Computed values

We ran ωB97M-V//ωB97X-D3(BJ) on the reactant complex of the gas-phase protolysis Cu(iPr-amd) + HI → CuI + HiPr-amd (singlet; HiPr-amd: N,N'-diisopropylacetamidine, iPr-amd: N,N'-diisopropylacetamidinate) (remark: not checked against measurements) and found that its ΔH_298 with respect to the isolated reactants is -86.0 kJ mol⁻¹.

When Pd2Si [P-62m] (0.2 at.% Si-rich) is calculated with r²SCAN + transition-state theory with r²SCAN vibrations (remark: this method missed its lab check on diffusion in compounds; the crystal distorts easily, so it may depend on the cell; a lower path may exist), the Arrhenius activation energy of the c-axis mass-transport diffusion coefficient of Si (not the tracer coefficient) at 300 °C is 0.00 eV and the activation volume ΔV* of the net-transport diffusion coefficient of Si along c (not the tracer coefficient) is 0.00 atomic volumes.

We ran optB88-vdW//r²SCAN+rVV10 on the reaction MoOF4 → MoOF3* + F* on non-crystalline Si3N4 with 4.3 surface NH2 and 4.3 surface NH per square nanometer (1.16 nm² supercell) (remark: not checked against measurements; its edge-sharing tetrahedra may be unusually reactive; one patch of a glass that a learned potential made; other bonds change too; the slab has a lower form) and found that its E(adsorbed products) − E(separated reactants) is -2.04 eV.

We ran RPBE//rev-vdW-DF2 on the reaction Ru(EtCp)2* → Ru(cyclo[C(CHCH3)CHCHCHCH])(EtCp)* + H* on Ru(0001) precovered with 5.0 H per nm² (1.59 nm² cell) (remark: the search may have missed a lower arrangement of the layer) and found that its ΔETS relative to the clean surface (gas-phase reference for both) is 0.14 eV.

We ran ωB97X-D3(BJ) on gaseous GaCl(NH2)⁻ (singlet, anion of: amidochlorogallium) and found that its Hirshfeld charge on Ga is -0.14 e, its Hirshfeld charge on Cl is -0.50 e and its Hirshfeld charge of the amido ligand is -0.36 e.

We ran r²SCAN on r²SCAN+rVV10 geometries on a freestanding HfO2 thin film with (111) orientation and 2 cation layers derived from the R3 bulk structure (indexed to lattice parameters 5.1, 5.1 and 5.1 Å, clean slab, sides designated by its bulk-truncated polarization) (remark: not checked against measurements) and found that its parent bulk phase energy with the monoclinic (P21/c) bulk set to zero is 203.7 meV per cation.

When Al(CH3)2F adsorbed on the Al-terminated Al3Ta(110) surface is calculated with rev-vdW-DF2, the shortest bond between an Al atom of the adsorbate and an Al atom of the surface is 2.63 Å, the shortest Al–Ta bond length between adsorbate and surface is 2.83 Å, the shortest C–Al bond length between adsorbate and surface is 2.18 Å, the shortest F–Al bond length between adsorbate and surface is 1.87 Å, the maximum Al–C bond distance in the adsorbate is 2.22 Å and the internal Al-F bond length of the adsorbate is 1.88 Å.

When the intrinsic I1 fault on the (0001) plane in Si [P6_3/mmc] is calculated with LDA on r²SCAN geometries (remark: not checked against measurements), the planar fault energy is -36.7 mJ/m².

We ran r²SCAN+rVV10 on Si-alloyed polar Pca2₁ HfO2 with Si on 6.25% of cation sites ((001) film, biaxial strain ε = 0%, one quasi-random cation arrangement in a Hf30Si2O64 cell) and found that its crystal volume per cation-sublattice site is 32.96 Å^3, its d_polar, anion average, referenced to fluorite sites is 0.220 Å and its average in-plane normal stress, (σ1 + σ2)/2, tension positive is 0.1 GPa.

We ran r²SCAN-D4//ωB97X-D3(BJ) on the gas-phase dissociative ionization e⁻ + SnMe3Cl → SnMe3⁺ + Cl + 2 e⁻ (remark: not checked against measurements) and found that its thermochemical threshold Eth(0 K) is 10.62 eV.

We ran scalar-relativistic r²SCAN on a neutral Fe atom interacting with a neutral W atom in vacuum (for the lowest-energy unrestricted determinant found) and found that its expectation value of the total spin-squared operator S² at r = 0.7 Å is 2.37, its expectation value of the total spin-squared operator S² at r = 0.8 Å is 2.13, its expectation value of the total spin-squared operator S² at r = 0.9 Å is 2.14, its expectation value of the total spin-squared operator S² at r = 1 Å is 2.15, its expectation value of the total spin-squared operator S² at r = 1.1 Å is 2.07 and its expectation value of the total spin-squared operator S² at r = 1.2 Å is 2.01.

When an additional N atom in a-TiSi (in one cell, at the highest saddle of the easiest endless path, with nearby atoms Si 1.81, Si 1.89, Ti 2.03, Ti 2.07, Ti 2.24 Å away, without zero-point energy) is calculated with RPBE on rescaled r²SCAN geometries (remark: not checked against measurements; for H in metallic glasses such barriers are mostly above the measured ones; a learned potential made the glass), the per-atom activation energy of the permeation coefficient with N2 gas as the reference state is 0.62 eV and the diffusion barrier is 2.38 eV.

We ran a collision-limit estimate on r²SCAN-D4//PBE0-D3(BJ) on the gas-phase reaction ScCp2(tBu) → ScCp2 + tBu (remark: not checked against measurements) and found that its log10 of an upper bound on the high-pressure rate constant in s⁻¹ at 200 °C is 1.1, its log10 of an upper bound on the high-pressure rate constant in s⁻¹ at 300 °C is 4.5 and its log10 of an upper bound on the high-pressure rate constant in s⁻¹ at 400 °C is 6.9.

We ran r²SCAN on a Ga atom (bonded to 4 O; 3.82 Å from the defect) at interstitial H (charge -1; as H on metal; nearest metals In at 1.7 Å, In at 3.0 Å, Ga at 3.2 Å, In at 3.3 Å and Zn at 3.6 Å) in a-InGaZnO4 (low density, 4.75 g/cc) (remark: such values missed their lab check; a learned potential made the glass; usually not the lowest form at this charge) and found that its ⁷¹Ga quadrupolar coupling constant C_Q is 14.7 MHz and its ηQ is 0.80.

We ran harmonic transition-state theory on optB88-vdW//rev-vdW-DF2 on the reaction NH* → H* + N* on Mo(321) (remark: the same calculation in rev-vdW-DF2 missed its lab check on barriers) and found that its log₁₀ of the forward rate constant kf (s⁻¹) at 200 °C is 3.6, its log₁₀ of the forward rate constant kf (s⁻¹) at 300 °C is 5.3, its log₁₀ of the forward rate constant kf (s⁻¹) at 400 °C is 6.5 and its log10 of the backward rate constant in site⁻¹ s⁻¹ at 300 °C and unit coverages is 2.0.

We ran rev-vdW-DF2 on CH3CH2CH2CH3/RuSi(110) (CsCl-type, Ru/Si-terminated) (remark: this method missed its lab check on binding energies) and found that its harmonic Gibbs free energy of adsorption at 10 Pa and 200 °C is 0.67 eV, its harmonic Gibbs free energy of adsorption at 10 Pa and 300 °C is 0.91 eV and its harmonic Gibbs free energy of adsorption at 10 Pa and 400 °C is 1.14 eV.

We ran r²SCAN+rVV10//rev-vdW-DF2 on an adlayer of cod on Al-terminated θ-CuAl2(001) (1.83 nm² cell, cod: 1,5-cyclooctadiene) (remark: not checked against measurements; the surface itself rearranges; a forced packing, past saturation) and found that its average adsorption energy per adsorbate at a coverage of 3.8 nm⁻² (negative if bound) is -0.74 eV.

When the reaction Si-O + H2O → Si-OH + H-O of one molecule with one Si-O bond in amorphous-phase Na2Si2O5 (at one 1.63 Å bond picked as typical, with the attacked Si bonded to 4 O, and the leaving O to 2 Si and 1 Na at angles of 117° and 122° to the bond, before the molecule comes) is calculated with r²SCAN+rVV10 (remark: a learned potential made the glass), the net atomic charge on the attacked Si (Bader) is 3.26 e and the q_Bader(leaving O) is -1.66 e.

We ran GGA-PBEsol on a cluster of 3 Ir atoms on the clean Ti termination of TiN(111) (most stable configuration found, no reaction with the surface) (remark: the same calculation in r2SCAN+rVV10 missed its lab check; includes a change of the slab's own moment; the slab's magnetism may be an artefact) and found that its energy per atom above the bulk-metal reference is -0.33 eV and its per-atom atomisation energy of the adsorbed cluster into gas-phase atoms, leaving the clean slab is 8.70 eV.

When the gas-phase ion-pair formation e⁻ + Sn(allyl)Cl3 → Sn(allyl)Cl2⁺ (rearranged) + Cl⁻ + e⁻ is calculated with PBE0-D3(BJ)//ωB97X-D3(BJ) (remark: not checked against measurements), the thermochemical threshold Eth(0 K) is 7.20 eV.

When HCOOH adsorbed on hydroxylated hexagonal La2O3(0001) with 10.0 OH per nm² (molecular adsorption, coverage 0.83 nm⁻²) is calculated with ωB97M-V//r²SCAN+rVV10 (remark: not checked against measurements; one of several forms of this termination; the surface is metastable, as it has a lower form; at best metastable, as a reacted form is lower in r2SCAN+rVV10; a bond of the surface opens), the adsorption energy E_ads (negative = exothermic) is -0.57 eV.

When TaN [P-62m] (r2SCAN structure) is calculated with HSE06 + Boltzmann transport with a constant mean free path (remark: the same calculation in r2SCAN missed its lab check; the mean Hall coefficient's sign depends on the scattering that is assumed), the ordinary Hall coefficient for B ∥ a and ωcτ ≪ 1 at 295 K (RH < 0 for electrons) is -0.148 ×10⁻¹⁰ m³/C, the low-field ordinary Hall coefficient RH at 295 K for B ∥ c is -3.84 ×10⁻¹⁰ m³/C and the low-field ordinary Hall constant at 295 K, averaged over field directions (positive if hole-like) is -1.38 ×10⁻¹⁰ m³/C.

We ran B3LYP-D4/C-PCM on the first transition state in the aqueous cleavage of the Zn-O bond of Zn(OH)(H2O)2-OZn(OH)(H2O)2 (a cluster model of an oxide of In, Ga, Zn or Sn, such as IGZO or ITO) by HBr (3 further explicit waters, etchant at 1 mol/L, its parts already together, a path on which the metal first binds the new group; at this point: Zn-Br forms and Zn-O breaks) and found that its r(Zn–O_leaving) is 1.986 Å, its magnitude of the imaginary frequency ν‡ is 55 cm⁻¹, its forming Zn–Br bond distance is 3.120 Å and its attack angle relative to the bond to the leaving group is 78 deg.

When an O atom (of a hydroxyl; neighbours Ga at 1.86 Å (which has 4 O), Ga at 1.96 Å (5 O); H at 0.982 Å; 0.98 Å from the defect) at interstitial H (charge +1; as a hydroxyl; nearest metals Ga at 2.3 Å, Ga at 2.4 Å, Ga at 2.5 Å, Ga at 2.8 Å and Ga at 3.4 Å) in amorphous oxide of In and Ga in the atomic ratio 1:5 is calculated with HSE06 ΔSCF on r²SCAN geometries (remark: a learned potential made the glass; includes a lasting rearrangement of the glass; without the cell's charged background, about 0.2 eV higher per unit of positive charge), the O 1s core-level shift (CLS) from the mean O binding energy in the pristine film is 1.37 eV.

When gaseous Mo(NH2NH)Cp(CO)2 is calculated with ωB97X-D3(BJ), the dipole moment μ is 3.92 D.

When one He atom in OSG (SiCOH) with a Si-CH2-Si to Si-O-Si ratio of 1:3 (Si32C16O48H32 cell) (at the saddle point in the ring of 8 Si, 2 C and 6 O atoms forming one cell's bottleneck, centered 1.22 Å from the closest atom of the undeformed glass, with a closest contact of 2.13 Å between He and H) is calculated with r²SCAN+rVV10 (remark: the glass is a bond-switching model), the highest harmonic frequency from the guest-only partial Hessian is 350 cm⁻¹ and the guest harm. vib. freq. (2nd highest, glass fixed) is 160 cm⁻¹.

When interstitial H at the antiphase boundary on (110) in InAs [F-43m] (after sliding sideways from the ideal structure, charge +1) is calculated with HSE06 on r²SCAN geometries (remark: not checked against measurements), the E_seg at the most favorable fault site, negative for attraction to the fault is -0.545 eV.

We ran B3LYP-D4/C-PCM with no outer waters on aqueous [NbO2(OH)3]²⁻ (distorted trigonal bipyramidal, singlet) and found that its O-H bond distance (most positive H) is 0.968 Å, its vibrational ZPE is 111.9 kJ mol⁻¹ and its number of atoms coordinated to Nb is 5.

When a surface Ru atom (bonded to 6 Al and 4 Ru, and to B and Cl of the adsorbate; 0.1 Å above the adsorbate-free surface's top heavy atom; one of 2 alike) beside reacted BCl3 (split into BCl2 (on Ru) and Cl (on Al and Ru)) on clean RuAl(110) slab (surface coverage 1.00 nm⁻²) is calculated with PBEsol ΔSCF on r²SCAN+rVV10 geometries (remark: its lab check passed, but had no case like this; other products may be lower), the XPS chemical shift of Ru 3d5/2 from the substrate component is 0.25 eV.

We ran r²SCAN on Al substituting for Ni at the (110) antiphase boundary in NiAl [Pm-3m] (1/2[1-11] translation, with the structure then moved off ideal parallel to the fault plane) and found that its nearest-neighbour distance of Al at the site closest to the fault plane is 2.469 Å, its QTAIM charge of Al at a site remote from the fault is 0.02 e, its distance between Al and its closest neighboring atom, far from the fault is 2.591 Å and its ΔV_rel at a site remote from the fault plane is 6.6 Å^3.

When the aqueous equilibrium [CdF3(H2O)2]⁻ + F⁻ ⇌ [CdF4]²⁻ + 2 H2O is calculated with ωB97M-V/C-PCM//B3LYP-D4 with no outer waters (remark: the same calculation in ωB97M-V/SMD missed its lab check), the binding constant expressed as log10 K at 25 °C is 8.0.

When an O vacancy in the near-interface region of amorphous Al2O3 on (001)-oriented bixbyite In2O3 (1.9 Å into the amorphous Al2O3 from interface 2, at a site bonded to 3 Al, Fermi level at the VBM of bixbyite In2O3, against O2 molecules) is calculated with HISS (remark: one site in one model; a lower structure may be missing; not checked against measurements), the defect formation energy in charge state +2 is -3.99 eV.